crystal & symmetry & case & theory & remark & core-level S 2p binding-energy shift (relative to the perfect crystal) [eV] \\
\hline
tungstenite (S2W) & P6_3/mmc, No. 194 & point defect Ti_W, 2H polytype, at the measured lattice, charge -2, atom: S with 1 Ti at 2.40 Å and 2 W at 2.40 Å, 2.4 Å from the defect & HSE06 ΔSCF on r²SCAN geometries & such values missed their lab check, which had only other elements & -1.52 \\